Calculated properties

| formula | system | functional | remark | result |
|---|---|---|---|---|
| trimethylchlorosilane adsorbed on clean RuAl(110) | coverage 1.00 per nm², intact | r²SCAN+rVV10 | at best metastable, as a reacted form is lower in r2SCAN+rVV10 | shortest bond from adsorbate Cl to surface Ru 2.57 Å; largest change in Si-Cl bond length on adsorption 0.044 Å; largest change in C-H bond length on adsorption 0.020 Å |
| ClF$_3$/Ru(0001), clean surface | coverage 0.99 per nm², reacted: split into Cl (on Ru) and 3 × F (on Ru), 3 Cl-F bonds opened | rev-vdW-DF2 | - | shortest bond from adsorbate Cl to surface Ru 2.46 Å |